DFT results

SrCuW₂O₈ (space group P-1) was studied in r2SCAN meta-GGA, where its Cu spin moment magnitude (with SOC) equals 0.66 Bohr magnetons.
Within r2SCAN shifted to the HSE06 gap, Tl₂ReF₇ (space group C2/c) is found to have an index of refraction at 13° to the a-axis for a wavelength of 589 nm of 1.76, an index of refraction for b-polarized light (589 nm) of 1.80 and a n (λ = 589 nm, E at 32° to c) of 1.82.
Within r2SCAN+rVV10, K₄Tb₃ErSe₈ (space group R-3m) is found to have an in-plane (ab) electron effective mass of 0.50 m_e and a me*[001] of 0.75 m_e.
Y₃GaS₆ (space group Cmc2₁) was studied in r2SCAN meta-GGA, where its elastic shear modulus equals 32.6 GPa, its Young's modulus (Y) equals 84.5 GPa, its Poisson ratio (ν) equals 0.30, its density equals 3.83 g/cc, its bulk modulus (K) equals 68.9 GPa and its elastic anisotropy index Aᵁ equals 0.46.
bismuth(V) fluoride (BiF₅) (space group C2/c) was studied in r2SCAN+rVV10, where its single-crystal elastic constant C11 equals 41.9 GPa, its single-crystal elastic constant C12 equals 8.1 GPa, its single-crystal elastic constant C13 equals 19.6 GPa, its single-crystal elastic constant C22 equals 32.5 GPa, its single-crystal elastic constant C23 equals 7.1 GPa and its single-crystal elastic constant C33 equals 82.2 GPa.
Nb6CoGa (space group Pm-3) was studied in r2SCAN meta-GGA, where its Nb 4d projected DOS at the Fermi level (states/eV per Nb atom) equals 1.07, its Co 3d projected DOS at the Fermi level (states/eV per Co atom) equals 0.63, its Ga 4s projected DOS at the Fermi level (states/eV per Ga atom) equals 0.033 and its Ga 4p projected DOS at the Fermi level (states/eV per Ga atom) equals 0.25.
Au5Zn2Ga2 (space group C2/m) was studied in r2SCAN meta-GGA, where its DOS at the Fermi level equals 0.29 per eV per atom.
Within r2SCAN meta-GGA, CaNi3Ge2 (space group P6/mmm) is found to have an unscreened plasma frequency of 4.92 eV, a vF,rms of 4.39 ×10⁵ m/s, a ρ0 × λ of 10.3 ×10⁻¹⁶ Ω m², a ħω_p,min of 3.79 eV, an ωp,max of 6.61 eV and a resistivity–mean free path product along the best axis of 6.74 ×10⁻¹⁶ Ω m².